First-principles data

atomic H on Al–Co-terminated CoAl(110) in the presence of 6.6 adsorbed AlCl per nm², slab cell with a surface area of 0.91 nm² by rev-vdW-DF2 => shortest bond from adsorbate H to surface Co 1.66 Å
perovskite-type KNbO3, (110) epilayer, biaxial strain +2%, SG Cm by r2SCAN+rVV10 (remark: not checked against measurements; functionals give different space groups; one mode may be slightly unstable) => mean bond length of K 2.849 Å, shortest bond of K 2.757 Å, effective coordination number of K 11.7, largest displacement of K from its ideal site 0.13 Å, mean bond length of Nb 1.963 Å, shortest bond of Nb 1.871 Å
clean (10-10) facet of GaN, ordered monolayer of the thiol C4H10S (R-SH → RS* + H*, R = butyl, H* on a surface anion), areal density 3.04 nm⁻², 1-molecule supercell by rev-vdW-DF2 => number of gauche bonds in the tails 0 per cell, mean number of bonds to the surface 1 per molecule, bond length from the molecule's S to the surface's Ga 2.24 Å
H2O(a) + I(a) → HI(a) + OH(a) step on the Si termination of HfSi(210) (axis lengths b < c < a) by harmonic transition-state theory on RPBE//rev-vdW-DF2 (remark: a lower minimum lies just before the saddle) => log10 of the forward rate constant in s⁻¹ (200 °C, per site at unit coverages) 2.7, log10 of the forward rate constant in s⁻¹ (300 °C, per site at unit coverages) 4.4, log10 of the forward rate constant in s⁻¹ (400 °C, per site at unit coverages) 5.7
Bi_5 cluster on β-Si3N4(10-10) with 4.5 NH2 and 4.5 NH groups per nm², most stable structure located, not reacted with the substrate by PBEsol (remark: the same calculation in r2SCAN+rVV10 missed its lab check) => binding energy per atom against isolated adatoms (positive if bound) 2.17 eV, energy to detach one atom as an isolated adatom 1.53 eV, binding energy per atom against free atoms (positive if bound) 2.32 eV, energy to split into adsorbed clusters of 3 and 2 atoms 1.58 eV
nitrogen outdiffusion at the ruthenium (10-10) surface, 4.3 at./nm² of adsorbed N (3 per simulation cell), weakest-bound atom migrating from the deeper (2.15–4.3 Å) to the shallower (≤ 2.15 Å) subsurface region, most stable site in each, others as surface spectators by BEEF-vdW + harmonic transition-state theory on rescaled rev-vdW-DF2 geometries and vibrations (remark: not checked against measurements) => log10 of the rate constant in s⁻¹ (200 °C) -0.2, log10 of the rate constant in s⁻¹ (300 °C) 2.1, log10 of the rate constant in s⁻¹ (400 °C) 3.7
SiH2Cl2 adsorbed on Si-terminated CoSi2(111) precovered with 9.0 Cl per nm², slab cell with a surface area of 1.12 nm² by rev-vdW-DF2 (remark: this method missed its lab check on clean surfaces; the surface itself rearranges; may include a further rebuilding of the surface) => adsorption energy (negative if bound) -0.26 eV, change in adsorption energy from the clean surface (positive if weaker) 0.09 eV
non-crystalline HfO2 carrying 6.7 OH per nm² of surface, F atom (bonded to Ta, and to Hf of the surface; F-Ta 2.11 Å, F-surface Hf 2.18 Å) of intact adsorbed TaF5, adsorbed at an areal density of 0.84/nm² by HSE06 ΔSCF on r2SCAN+rVV10 geometries (remark: its lab check passed, but had no case like this; one small patch, and a learned potential made the glass) => core-level F 1s binding energy (from the vacuum level of the adsorbate-free surface, calibrated to one measured line) 689.74 eV
H interstitial near the Al2O3–Ge(001) interface, 0.5 Å into the amorphous Al2O3 from interface 2, the lower (001) face of Ge against Al2O3, bonded to 1 O at charge +1, bonded to 1 O at charge -1, Fermi level at the VBM of Ge, against H2 molecules by r2SCAN (remark: one site in one model; not checked against measurements) => formation energy (charge +1) -0.57 eV, formation energy (charge 0) 0.87 eV
wurtzite AlN (P63mc), Sc on Al's site next to a vacancy of N, charge +2, spin 1/2, about Cs symmetry, nucleus: Al with 4 N at 1.88 to 1.93 Å, 5.36 Å from the atom with the most spin, mean of 2 alike by r2SCAN on HSE06 geometries (remark: rough, as it's sensitive to the k-mesh; the isotropic part lacks core polarization) => isotropic ²⁷Al hyperfine coupling a 12.9 MHz, axial ²⁷Al hyperfine coupling b (A∥ = a + 2b) 0.75 MHz
V_Si-2H complex near the Si4O5N2/Si(001) interface, at a depth of 3.4 Å in the Si from interface 1 by HISS (remark: one site in one model; shallow levels aren't counted) => stable charge with the Fermi level at the VBM of Si 1 e, stable charge with the Fermi level at the CBM of Si -1 e
Mo3Si (Pm-3n, no. 223), Zn dopant on a Si site by PBEsol on r2SCAN geometries (remark: not checked against measurements) => solution energy (against bulk Zn and bulk Si) 1.26 eV